{"formula": "AlGaAs2 (100) [zincblende (110)]/ZnSnP2 (110)", "xc": "r2SCAN+rVV10", "work of separation [J/m²]": 1.98, "shortest distance across [Å]": 2.35, "interface dipole [eV]": -0.11}
{"formula": "Fddd TiGe2(010) on Pnma PbCl2(001)", "xc": "r2SCAN+rVV10 with HSE06 band edges", "remark": "this method failed a lab check: a barrier's change between two metals on one substrate", "hole barrier [eV]": 3.53}
{"formula": "BaMoO3 (100)/ZnSb2O6 (100)", "xc": "r2SCAN+rVV10", "remark": "this method failed a lab check: work of separation", "work of separation [J/m²]": 2.83}
{"formula": "Zr on AlGaN2(10-10)", "xc": "r2SCAN", "interface energy [J/m²]": -1.92}